orthorhombic ZrAg₂BaS₄ (I222), hole carriers
functional: HSE06 with spin–orbit coupling
(PF/τ)_max (300 K): 2.6 ×10¹⁰ W/(m K² s)
(PF/τ)_max (600 K): 7.2 ×10¹⁰ W/(m K² s)
(PF/τ)_max (900 K): 13 ×10¹⁰ W/(m K² s)

Au2O3 (Fdd2), holes
functional: HSE06 with spin–orbit coupling
(PF/τ)_max (300 K): 14 ×10¹⁰ W/(m K² s)
(PF/τ)_max (600 K): 24 ×10¹⁰ W/(m K² s)
(PF/τ)_max (900 K): 26 ×10¹⁰ W/(m K² s)

monoclinic Cu₂Nd₄O₇ (C2/m), hole carriers
functional: r2SCAN with spin–orbit coupling
(PF/τ)_max (300 K): 9.4 ×10¹⁰ W/(m K² s)
(PF/τ)_max (600 K): 15 ×10¹⁰ W/(m K² s)
(PF/τ)_max (900 K): 21 ×10¹⁰ W/(m K² s)

Rb2TiSi3O9 (P63/m), electrons
functional: HSE06 with spin–orbit coupling
(PF/τ)_max (300 K): 27 ×10¹⁰ W/(m K² s)
(PF/τ)_max (600 K): 29 ×10¹⁰ W/(m K² s)
(PF/τ)_max (900 K): 25 ×10¹⁰ W/(m K² s)